With PBEsol on HSE06 geometries, we obtain for the Mg-N pair (MgSi–NC) in 4H-silicon carbide in P6₃mc (4H polytype, charge 0, spin 1/2, on the hexagonal site of C and the quasi-cubic site of Si, about C1 symmetry, nucleus: C with 3 Si at 1.82 to 1.83 Å and 1 Mg at 2.08 Å, 3.4 Å from the atom with the most spin) a carbon-13 contact hyperfine coupling of 3.91 MHz, an anisotropic ¹³C HFC A_aniso (A∥ = A_iso + 2A_aniso) of 4.57 MHz and a Voronoi atomic spin population ρ of 0.045 electrons.
With r2SCAN on HSE06 geometries, we obtain for the Al-B pair (AlC–BC) in C (carbon) in Fd-3m (charge +1, spin 1/2, about Cs symmetry, nucleus: C with 3 C at 1.50 Å and 1 Al at 1.84 Å, with the most spin) (remark: probably depends on the cell's size; in a test radical the isotropic part was over 25% off the all-electron value) a carbon-13 contact hyperfine coupling of 29.4 MHz and an anisotropic ¹³C HFC A_aniso (A∥ = A_iso + 2A_aniso) of 22.4 MHz.